DFT results

PBE0-D3(BJ) run on gas-phase reaction PH → P + H finished: initial-state P-H bond length for the ligand that is lost = 1.427 Å, total Wiberg-Mayer bond order to the leaving ligand = 1.00, relaxed force constant of the cleaved bond, before cleavage = 323 N/m, Σq_Bader over the atoms of the leaving ligand, reactant state = -0.52 e, electronic dissociation energy to unrelaxed fragments = 310 kJ mol⁻¹